| compound | system | method | remark | Zn 2p3/2 chemical shift referenced to the substrate's own Zn 2p3/2 line [eV] | initial-state component of the Zn 2p3/2 binding energy shift with respect to the substrate line [eV] |
|---|---|---|---|---|---|
| hydroxylated wurtzite ZnO(0001) with a bridging OH density of 5.6 × 10¹⁴ cm⁻² | surface Zn atom (bonded to 4 O, and to F of the adsorbate; 1.2 Å below the adsorbate-free surface's top heavy atom) beside intact adsorbed BF3, at a coverage of 0.92/nm² | r2SCAN ΔSCF on r2SCAN+rVV10 geometries | its lab check passed, but had no case like this; the slab has an unscreened polarization field; the slab's own field lowers the top's lines by roughly 0.2 eV against the substrate's; a bond of the surface opens | 0.49 | 0.05 |